Crystal & Symmetry & System & Theory & Theoretical E$_{gap}$ [eV] \\
\hline
Ruddlesden–Popper Ba$_{3}$Hf$_{2}$S$_{7}$ & I4/mmm, #139 & +3.6% [110]/[001] shear strain & B3LYP & 1.93 \\
V$_{3}$W$_{2}$Al & P4/mmm, #123 & - & HSE06 hybrid DFT & 0.00 \\
CoNi4Cu3 & P2/m & -1% biaxial strain in the (001) plane & HISS & 0.00 \\
C$_{9}$Fe$_{3}$O$_{9}$Te$_{2}$ & P-1, #2 & - & rMS-RPBEl & 1.91 \\